Calculated properties

Q: What does optPBE-vdW give for delafossite copper scandium oxide [#166]?
A: The elastic constant C44 is 19.31 GPa, the Poisson's ratio (Hill average) is 0.349, the longitudinal speed of sound in a polycrystal is 6.642 km/s, the transverse speed of sound in a polycrystal is 3.202 km/s and the elastic Debye temperature is 454.0 K.

Q: What does r²SCAN give for the (010) surface of YPd3Au4 [Immm] (10.3 Å film)?
A: The work function is 4.41 eV.